DFT results

According to HISS, a Si dangling bond (backed by two Si and one Ge, a model of the Pb1 centre) near the interface of SiO2 on Si0.5Ge0.5(001) strained to Si (1.0 Å into the Si0.5Ge0.5 from interface 1, total charge -1, reaction: Si-H + H in a bond of the channel → bare Si + H2) (remark: one path at one site in one model; the bonds that change differ from those named; the same calculation in HSE06 missed its lab check) has a forward barrier of 1.45 eV. At the r²SCAN level, a near-interface O vacancy in interface model 3 of SiO$_2$ on Si(001) (5.7 Å into the amorphous SiO2 from interface 1, total charge 0, reaction: Si-Si + a free H atom → Si• + H-Si, or a bridge of H) (remark: one path at one site in one model; the start is hardly a minimum; not checked against measurements) shows a forward barrier of 0.00 eV and a reaction energy (final less initial state) of -1.76 eV. At the RPBE level, a C dangling bond back-bonded to three Si atoms near the interface of SiO$_2$ on the polar (0001) and (000-1) faces of 4H-SiC (0.8 Å into the 4H-SiC from interface 2, the C face, (000-1), of 4H-SiC against SiO2, total charge 0, reaction: C-H + HF → C-F + H2) (remark: one path at one site in one model; an end point may not be fully relaxed; not checked against measurements) shows a forward barrier of 5.14 eV, a reverse barrier of 2.99 eV and a reaction energy (final less initial state) of 2.15 eV. At the HISS level, a Ge dangling bond (backed by three Si) near the interface of SiO2 on relaxed Si0.75Ge0.25(001) (0.5 Å into the Si0.75Ge0.25 from interface 2, total charge 0, reaction: Ge• + H2O → Ge-OH + H) (remark: one path at one site in one model; the released atom ends up bonded, not free; not checked against measurements) shows a forward barrier of 2.08 eV. At the RPBE level, a Ge dangling bond (backed by two Ge and one O) near the interface of GeO2 on Ge(001) (0.9 Å into the Ge from interface 1, total charge 0, reaction: Ge-F + H2O → Ge-OH + HF) (remark: one path at one site in one model; not checked against measurements) shows a forward barrier of 0.73 eV, a reverse barrier of 0.72 eV and a reaction energy (final less initial state) of 0.01 eV. According to r²SCAN, ordinary Si–O bond in the vicinity of the interface of amorphous HfO$_2$ on amorphous SiO$_2$ (1.3 Å into the amorphous SiO2 from interface 1, total charge 0, reaction: among the atoms of Si-O + NH3, a step that breaks Hf-O, Hf-O, Si-O, Si-N and N-H and forms Si-N and O-H) (remark: one path at one site in one model; a more direct path may be much lower; may include a change elsewhere in the stack; not checked against measurements) has a forward barrier of 1.50 eV and a reverse barrier of 1.03 eV. According to HISS, a Ga dangling bond (backed by three As) near the interface of Al2O3 on In0.5Ga0.5As(110) (1.2 Å into the In0.5Ga0.5As from interface 1, the upper (110) face of In0.5Ga0.5As against Al2O3, total charge 0, reaction: Ga-H → bare Ga + H in a nearby bond) (remark: one path at one site in one model; the bonds that change differ from those named; an end point may not be fully relaxed; not checked against measurements) has a forward barrier of 1.71 eV, a reverse barrier of 0.48 eV and a reaction energy (final less initial state) of 1.23 eV. At the HSE06 level, an intact Al–O bond close to the Al$_2$O$_3$/Ge(001) interface (0.9 Å into the amorphous Al2O3 from interface 1, the upper (001) face of Ge against Al2O3, total charge 0, reaction: Al-O + H2O → Al-OH + H-O) (remark: one path at one site in one model; an end point may not be fully relaxed; more than one step, with one saddle converged; the path dips below its start; not checked against measurements) shows a forward barrier of 0.46 eV. According to r²SCAN, the •Ga≡N3 defect near the interface of SiO$_2$ on polar-face GaN (0.7 Å into the GaN from interface 1, the Ga face, (0001), of GaN against SiO2, total charge 0, reaction: among the atoms of Ga-H + HCl, a step that breaks Ga-H and O-H and forms Ga-Cl and H-H) (remark: one path at one site in one model; a more direct path may be much lower; not checked against measurements) has a forward barrier of 0.41 eV and a reverse barrier of 0.55 eV. According to HSE06, a Si dangling bond with three Si back-bonds in the near-interface region of Si(001) covered by HfSiO$_4$ (0.6 Å into the Si from interface 1, the upper (001) face of Si against HfSiO4, total charge 0, reaction: Si-H + H′2 → Si-H′ + HH′) (remark: one path at one site in one model; this method missed its lab check) has a forward barrier of 1.57 eV, a reverse barrier of 1.57 eV and a reaction energy (final less initial state) of 0.00 eV.